{"formula": "tetragonal ordered K0.5Rb0.5GaTe2", "sg": "I422", "xc": "SevenNet-0 (machine-learned potential)", "average volume per atom [Å³/atom]": 34.7}